First-principles data

HSE06 on r²SCAN+rVV10 geometries gives a freestanding ZrO2 membrane with (100) faces and 6 cation layers, derived from the monoclinic P21/c polymorph (1 O replaced by NH on each surface per 28 Å² cell) (remark: not checked against measurements; sensitive to the arrangement of H; the k-mesh can miss a band edge) an E_vac − E_VBM averaged over both surfaces of 6.80 eV, an electron affinity averaged over both surfaces of 1.71 eV and a calculated band-gap energy (counting any surface states) of 5.1 eV.